Calculated properties

Compound	Symmetry	System	Theory	Remark	Result
(021) H$_{3}$HfNi surface	No. 63	-	RPBE	-	adsorption energy of H by RPBE -0.13 eV
(001) Cu$_{14}$H$_{16}$HfNi$_{15}$ surface	No. 75	-	RPBE	-	adsorption energy of H by RPBE -0.18 eV
(0001) Ir$_{5}$Po$_{2}$Sn$_{4}$ surface	No. 164	slab: large	RPBE	-	adsorption energy of H by RPBE 0.22 eV; adsorption energy of O by RPBE 2.60 eV; adsorption energy of H less that of O by RPBE -2.38 eV
(010) Ag$_{3}$In$_{2}$Mn surface	No. 6	slab: large	RPBE	relaxed again to a volume 12% larger than its try's	adsorption energy of H by RPBE 0.24 eV; adsorption energy of CO by RPBE -0.69 eV; adsorption energy of H less that of CO by RPBE 0.94 eV
delta-WN	P-6m2	(0001) surface	RPBE	-	adsorption energy of H by RPBE -0.34 eV; adsorption energy of OH by RPBE -1.04 eV; adsorption energy of H less that of OH by RPBE 0.70 eV
(001) ThCr2Si2-type Co$_{2}$P$_{2}$Sm surface	-	-	RPBE	-	adsorption energy of H by RPBE -0.49 eV; adsorption energy of N by RPBE -0.50 eV; adsorption energy of H less that of N by RPBE 0.01 eV
(001) Au$_{4}$Ir$_{15}$Ni$_{8}$ surface	No. 12	slab: large	RPBE	-	adsorption energy of H by RPBE 0.17 eV; adsorption energy of O by RPBE 2.08 eV; adsorption energy of H less that of O by RPBE -1.91 eV
(0001) Pd$_{2}$Rh$_{5}$ surface	No. 166	-	RPBE	-	adsorption energy of H by RPBE -0.22 eV
(130) CuOTi$_{3}$ surface	No. 63	-	RPBE	-	adsorption energy of H by RPBE -0.85 eV
(100) orthorhombic CuS surface	No. 63	-	RPBE	-	adsorption energy of H by RPBE 0.22 eV
(100) N$_{3}$OTi$_{4}$ surface	No. 221	slab: large	RPBE	-	adsorption energy of H by RPBE 0.08 eV
(103) Ni$_{2}$Si$_{2}$Tm surface	No. 139	-	RPBE	-	adsorption energy of H by RPBE -0.25 eV; adsorption energy of S by RPBE -1.98 eV; adsorption energy of H less that of S by RPBE 1.73 eV
NiPtSn	P63/mmc	(0001) surface	RPBE	-	adsorption energy of H by RPBE 0.11 eV
(001) As$_{8}$GaSi$_{7}$V$_{8}$ surface	No. 115	slab: large	RPBE	-	adsorption energy of H by RPBE 0.09 eV; adsorption energy of OH by RPBE 0.47 eV; adsorption energy of H less that of OH by RPBE -0.37 eV
(100) pyrite-type PdSe$_{2}$ surface	-	slab: large	RPBE	-	adsorption energy of H by RPBE 0.46 eV; adsorption energy of CO by RPBE -0.01 eV; adsorption energy of H less that of CO by RPBE 0.47 eV
(010) Er$_{3}$GaGe$_{2}$Ru$_{2}$ surface	No. 63	-	RPBE	-	adsorption energy of H by RPBE -0.46 eV; adsorption energy of NH2 by RPBE -0.98 eV; adsorption energy of H less that of NH2 by RPBE 0.52 eV
(001) LiNiSi surface	No. 129	-	RPBE	-	adsorption energy of H by RPBE 0.05 eV; adsorption energy of CO by RPBE -0.28 eV; adsorption energy of H less that of CO by RPBE 0.33 eV
(110) Ru$_{2}$SnZn surface	No. 225	-	RPBE	-	adsorption energy of H by RPBE -0.54 eV; adsorption energy of OH by RPBE 0.10 eV; adsorption energy of H less that of OH by RPBE -0.64 eV
(010) NaO$_{4}$SiY surface	No. 62	-	RPBE	-	adsorption energy of H by RPBE 1.06 eV
(001) Mo$_{2}$NbO$_{8}$ surface	No. 12	-	RPBE	-	adsorption energy of H by RPBE 0.32 eV
(102) As$_{4}$CrIn$_{2}$Sn surface	No. 121	-	RPBE	relaxed again to a c axis 11% longer than its try's	adsorption energy of H by RPBE 0.40 eV
CsPt4Ge4	I4/m	-	RPBE	−0.11 eV on another face	adsorption energy of H by RPBE -0.49 eV
(0001) Au$_{6}$MgPd$_{5}$ surface	No. 164	slab: large	RPBE	-	adsorption energy of H by RPBE 0.05 eV; adsorption energy of CO by RPBE -0.83 eV; adsorption energy of H less that of CO by RPBE 0.88 eV
(100) LiO$_{3}$Re surface	No. 204	slab: large	RPBE	-	adsorption energy of H by RPBE -1.02 eV; adsorption energy of Cl by RPBE -1.66 eV; adsorption energy of H less that of Cl by RPBE 0.65 eV